{"compound": "B2 C1 Pt2 Sr1", "space_group": "I4/mmm", "method": "r2SCAN", "Pt 5d electron count per atom (filled states)": 8.9, "EF-referenced center of mass of the occupied Pt 5d partial DOS [eV]": -4.20, "B 2p electron count per atom (filled states)": 2.5, "EF-referenced center of mass of the occupied B 2p partial DOS [eV]": -5.32, "C 2p electron count per atom (filled states)": 3.6, "EF-referenced center of mass of the occupied C 2p partial DOS [eV]": -3.86}
{"compound": "NiPdPtAl", "space_group": "Pmmm", "method": "r2SCAN", "Al 3p electron count per atom (filled states)": 2.1, "EF-referenced center of mass of the occupied Al 3p partial DOS [eV]": -4.53}
{"compound": "Li2ZrF6", "space_group": "P-31m", "method": "r2SCAN", "Zr 4d electron count per atom (filled states)": 1.5, "mean energy of the filled zirconium 4d states measured from the valence band edge [eV]": -2.26, "F 2p electron count per atom (filled states)": 5.6, "mean energy of the filled fluorine 2p states measured from the valence band edge [eV]": -1.15}
{"compound": "Cr1 S4 Ti2", "space_group": "C2/m", "method": "r2SCAN", "Cr 3d electron count per atom (filled states)": 4.8, "EF-referenced center of mass of the occupied Cr 3d partial DOS [eV]": -2.68, "Ti 3d electron count per atom (filled states)": 2.8, "EF-referenced center of mass of the occupied Ti 3d partial DOS [eV]": -3.11, "S 3p electron count per atom (filled states)": 4.7, "EF-referenced center of mass of the occupied S 3p partial DOS [eV]": -4.48}
{"compound": "Al1 Ca1 Ga1 Zn2", "space_group": "Imm2", "method": "r2SCAN", "Al 3p electron count per atom (filled states)": 2.9, "EF-referenced center of mass of the occupied Al 3p partial DOS [eV]": -3.11}
{"compound": "Ca4 Te3", "space_group": "R3̄m", "method": "r2SCAN+rVV10", "Te 5s electron count per atom (filled states)": 1.8, "EF-referenced center of mass of the occupied Te 5s partial DOS [eV]": -12.00, "Te 5p electron count per atom (filled states)": 5.4, "EF-referenced center of mass of the occupied Te 5p partial DOS [eV]": -3.58}
{"compound": "ErAgW2O8", "space_group": "C2/m", "method": "r2SCAN", "O 2p electron count per atom (filled states)": 4.8, "mean energy of the filled oxygen 2p states measured from the valence band edge [eV]": -2.97}
{"compound": "In1 N1 Ti1 Y2", "space_group": "P4/mmm", "method": "r2SCAN", "Y 4d electron count per atom (filled states)": 2.0, "EF-referenced center of mass of the occupied Y 4d partial DOS [eV]": -2.29, "Ti 3d electron count per atom (filled states)": 2.6, "EF-referenced center of mass of the occupied Ti 3d partial DOS [eV]": -1.73, "In 5s electron count per atom (filled states)": 1.1, "EF-referenced center of mass of the occupied In 5s partial DOS [eV]": -6.00}
{"compound": "Cl6 Co1 Ir1", "space_group": "P1", "method": "r2SCAN+U+rVV10", "Co 3d electron count per atom (filled states)": 7.2, "EF-referenced center of mass of the occupied Co 3d partial DOS [eV]": -3.52, "Ir 5d electron count per atom (filled states)": 7.2, "EF-referenced center of mass of the occupied Ir 5d partial DOS [eV]": -3.03, "Cl 3p electron count per atom (filled states)": 5.3, "EF-referenced center of mass of the occupied Cl 3p partial DOS [eV]": -2.97}
{"compound": "Ga1 Pd6 Sn1 Sr2", "space_group": "C2/m", "method": "r2SCAN", "Pd 4d electron count per atom (filled states)": 9.5, "EF-referenced center of mass of the occupied Pd 4d partial DOS [eV]": -2.79, "Ga 4s electron count per atom (filled states)": 1.3, "EF-referenced center of mass of the occupied Ga 4s partial DOS [eV]": -6.75, "Ga 4p electron count per atom (filled states)": 2.3, "EF-referenced center of mass of the occupied Ga 4p partial DOS [eV]": -2.72}
{"compound": "Ti3TeI4Br3", "space_group": "P3m1", "method": "r2SCAN+U+rVV10", "Ti 3d electron count per atom (filled states)": 2.5, "mean energy of the filled titanium 3d states measured from the valence band edge [eV]": -1.80, "Te 5s electron count per atom (filled states)": 1.8, "mean energy of the filled tellurium 5s states measured from the valence band edge [eV]": -10.00, "Te 5p electron count per atom (filled states)": 4.5, "mean energy of the filled tellurium 5p states measured from the valence band edge [eV]": -1.37}
{"compound": "Nb5 V1", "space_group": "Cmmm", "method": "r2SCAN", "Nb 4d electron count per atom (filled states)": 4.3, "EF-referenced center of mass of the occupied Nb 4d partial DOS [eV]": -1.71, "V 3d electron count per atom (filled states)": 3.8, "EF-referenced center of mass of the occupied V 3d partial DOS [eV]": -1.49}
{"compound": "C₁₁H₁₁FO₂", "space_group": "P2₁", "method": "r2SCAN+rVV10", "C 2p electron count per atom (filled states)": 2.8, "mean energy of the filled carbon 2p states measured from the valence band edge [eV]": -5.14, "H 1s electron count per atom (filled states)": 0.7, "mean energy of the filled hydrogen 1s states measured from the valence band edge [eV]": -5.82, "O 2p electron count per atom (filled states)": 4.4, "mean energy of the filled oxygen 2p states measured from the valence band edge [eV]": -4.15}
{"compound": "Bi1 Ga1 Pd2 Ti2", "space_group": "I4̄2d", "method": "r2SCAN", "Ga 4p electron count per atom (filled states)": 2.6, "mean energy of the filled gallium 4p states measured from the valence band edge [eV]": -2.08, "Bi 6s electron count per atom (filled states)": 1.7, "mean energy of the filled bismuth 6s states measured from the valence band edge [eV]": -11.66, "Bi 6p electron count per atom (filled states)": 3.7, "mean energy of the filled bismuth 6p states measured from the valence band edge [eV]": -3.30}
{"compound": "Rb3K4AgBr8", "space_group": "C2/m", "method": "r2SCAN+rVV10", "Br 4p electron count per atom (filled states)": 5.8, "mean energy of the filled bromine 4p states measured from the valence band edge [eV]": -1.27}
{"compound": "ordered Cs₀.₅Rb₀.₅AgI₂", "space_group": "I222", "method": "r2SCAN+rVV10", "I 5p electron count per atom (filled states)": 5.6, "mean energy of the filled iodine 5p states measured from the valence band edge [eV]": -1.42}
{"compound": "Al1 Ru1 Zr1", "space_group": "Pnma", "method": "r2SCAN", "Zr 4d electron count per atom (filled states)": 2.9, "EF-referenced center of mass of the occupied Zr 4d partial DOS [eV]": -2.26, "Ru 4d electron count per atom (filled states)": 7.6, "EF-referenced center of mass of the occupied Ru 4d partial DOS [eV]": -2.29, "Al 3p electron count per atom (filled states)": 2.1, "EF-referenced center of mass of the occupied Al 3p partial DOS [eV]": -3.02}
{"compound": "C₇H₃NO₆U", "space_group": "P2₁/c", "method": "r2SCAN+rVV10", "O 2p electron count per atom (filled states)": 4.5, "mean energy of the filled oxygen 2p states measured from the valence band edge [eV]": -2.70, "N 2p electron count per atom (filled states)": 3.5, "mean energy of the filled nitrogen 2p states measured from the valence band edge [eV]": -3.70, "H 1s electron count per atom (filled states)": 0.7, "mean energy of the filled hydrogen 1s states measured from the valence band edge [eV]": -5.32}
{"compound": "C₂₂H₁₄Br₂F₄N₆O₂Zn", "space_group": "C2", "method": "r2SCAN+rVV10", "Zn 3d electron count per atom (filled states)": 10, "mean energy of the filled zinc 3d states measured from the valence band edge [eV]": -5.34, "C 2p electron count per atom (filled states)": 2.5, "mean energy of the filled carbon 2p states measured from the valence band edge [eV]": -5.37, "O 2p electron count per atom (filled states)": 4.6, "mean energy of the filled oxygen 2p states measured from the valence band edge [eV]": -3.12}
{"compound": "Co9 Hf1 La2", "space_group": "R3̄m", "method": "r2SCAN", "Co 3d electron count per atom (filled states)": 7.8, "EF-referenced center of mass of the occupied Co 3d partial DOS [eV]": -2.44}
{"compound": "Bi1 Gd3 I4 O4", "space_group": "Amm2", "method": "r2SCAN+rVV10", "Bi 6p electron count per atom (filled states)": 1.5, "mean energy of the filled bismuth 6p states measured from the valence band edge [eV]": -3.95, "O 2p electron count per atom (filled states)": 4.9, "mean energy of the filled oxygen 2p states measured from the valence band edge [eV]": -3.00, "I 5p electron count per atom (filled states)": 5.3, "mean energy of the filled iodine 5p states measured from the valence band edge [eV]": -1.45}
{"compound": "Ba2 Pd2 Sn1", "space_group": "Fdd2", "method": "r2SCAN", "Sn 5p electron count per atom (filled states)": 3.6, "EF-referenced center of mass of the occupied Sn 5p partial DOS [eV]": -2.23}
{"compound": "Al2 Si1 Te1", "space_group": "I4̄2d", "method": "r2SCAN+rVV10", "Al 3p electron count per atom (filled states)": 1.8, "Si 3p electron count per atom (filled states)": 3.3, "mean energy of the filled silicon 3p states measured from the valence band edge [eV]": -2.01, "Te 5s electron count per atom (filled states)": 1.6, "mean energy of the filled tellurium 5s states measured from the valence band edge [eV]": -11.83, "Te 5p electron count per atom (filled states)": 4.3}
{"compound": "C₉H₆EuN₃O₇", "space_group": "P1̄", "method": "r2SCAN+rVV10", "O 2p electron count per atom (filled states)": 4.7, "mean energy of the filled oxygen 2p states measured from the valence band edge [eV]": -3.81, "N 2p electron count per atom (filled states)": 3.3, "mean energy of the filled nitrogen 2p states measured from the valence band edge [eV]": -4.74, "H 1s electron count per atom (filled states)": 0.5, "mean energy of the filled hydrogen 1s states measured from the valence band edge [eV]": -6.73}
{"compound": "Al3 Au1 Ir1 Ni1 Zr3", "space_group": "P6̄", "method": "r2SCAN", "Au 5d electron count per atom (filled states)": 9.5, "EF-referenced center of mass of the occupied Au 5d partial DOS [eV]": -5.70, "Al 3p electron count per atom (filled states)": 2.4, "EF-referenced center of mass of the occupied Al 3p partial DOS [eV]": -3.18}
{"compound": "Ba2 Ce1 P4 Th1", "space_group": "P2/m", "method": "r2SCAN+rVV10", "Ba 5p electron count per atom (filled states)": 6.0, "mean energy of the filled barium 5p states measured from the valence band edge [eV]": -12.54, "Ce 5d electron count per atom (filled states)": 2.2, "Ce 4f electron count per atom (filled states)": 1.0, "mean energy of the filled cerium 4f states measured from the valence band edge [eV]": -0.48, "Th 6d electron count per atom (filled states)": 2.5}
{"compound": "Pt2 Rh8 V1", "space_group": "P1̄", "method": "r2SCAN", "V 3d electron count per atom (filled states)": 3.7, "EF-referenced center of mass of the occupied V 3d partial DOS [eV]": -2.31, "Rh 4d electron count per atom (filled states)": 8.2, "EF-referenced center of mass of the occupied Rh 4d partial DOS [eV]": -3.03, "Pt 5d electron count per atom (filled states)": 8.8, "EF-referenced center of mass of the occupied Pt 5d partial DOS [eV]": -4.14}
{"compound": "Mn4Rh2As3", "space_group": "Amm2", "method": "r2SCAN", "Mn 3d electron count per atom (filled states)": 5.5, "EF-referenced center of mass of the occupied Mn 3d partial DOS [eV]": -3.30, "Rh 4d electron count per atom (filled states)": 8.4, "EF-referenced center of mass of the occupied Rh 4d partial DOS [eV]": -2.90, "As 4s electron count per atom (filled states)": 1.6, "EF-referenced center of mass of the occupied As 4s partial DOS [eV]": -12.46}
{"compound": "BaAgInBi2", "space_group": "I-4m2", "method": "r2SCAN+rVV10", "In 5p electron count per atom (filled states)": 2.0, "Bi 6s electron count per atom (filled states)": 1.8, "EF-referenced center of mass of the occupied Bi 6s partial DOS [eV]": -11.11, "Bi 6p electron count per atom (filled states)": 4.0, "EF-referenced center of mass of the occupied Bi 6p partial DOS [eV]": -2.68}
{"compound": "Cu5 In1", "space_group": "Cmmm", "method": "r2SCAN", "Cu 3d electron count per atom (filled states)": 9.8, "EF-referenced center of mass of the occupied Cu 3d partial DOS [eV]": -3.14, "In 5s electron count per atom (filled states)": 1.3, "EF-referenced center of mass of the occupied In 5s partial DOS [eV]": -6.50, "In 5p electron count per atom (filled states)": 2.8, "EF-referenced center of mass of the occupied In 5p partial DOS [eV]": -4.00}
{"compound": "AgNiCo3O8", "space_group": "C2/m", "method": "r2SCAN+U", "O 2p electron count per atom (filled states)": 4.9, "mean energy of the filled oxygen 2p states measured from the valence band edge [eV]": -3.77}
{"compound": "TlGaTeO6", "space_group": "P-31c", "method": "r2SCAN", "O 2p electron count per atom (filled states)": 4.9, "mean energy of the filled oxygen 2p states measured from the valence band edge [eV]": -2.20}